Computed values

Mn6Rh5Ga (space group No. 65)
functional: r2SCAN meta-GGA
bulk modulus B0: 159 GPa

KFeO2 (space group Immm)
functional: r2SCAN+U
bulk modulus B0: 49 GPa

LaScAl4 (space group No. 166)
functional: r2SCAN+rVV10
bulk modulus B0: 80 GPa

La2ZnO4 (space group No. 62)
functional: r2SCAN+D4
bulk modulus B0: 92 GPa

ScCuZn (space group No. 38)
functional: r2SCAN meta-GGA
bulk modulus B0: 104 GPa

TaNi6Ga (space group No. 123)
functional: r2SCAN meta-GGA
bulk modulus B0: 223 GPa

NdPd2Pt3 (space group No. 191)
functional: r2SCAN meta-GGA
bulk modulus B0: 181 GPa

MgTa11Si24 (space group No. 5)
functional: r2SCAN meta-GGA
bulk modulus B0: 184 GPa

Fe4Co5 (space group I4/mmm)
functional: r2SCAN meta-GGA
bulk modulus B0: 197 GPa

Na3AgS2 (space group No. 72)
functional: r2SCAN meta-GGA
bulk modulus B0: 32 GPa

MgTi2O4 (space group No. 88)
functional: r2SCAN+U
bulk modulus B0: 163 GPa

CuGa15Bi8P8 (space group C2)
functional: r2SCAN+rVV10
bulk modulus B0: 63 GPa

NbCuGa2 (space group No. 123)
functional: r2SCAN+rVV10
bulk modulus B0: 156 GPa

IrPS (space group No. 198)
functional: r2SCAN+rVV10
bulk modulus B0: 210 GPa

In2TiO5 (space group No. 62)
functional: r2SCAN+rVV10
bulk modulus B0: 188 GPa

La2MnSb4 (space group No. 115)
functional: r2SCAN+rVV10
bulk modulus B0: 60 GPa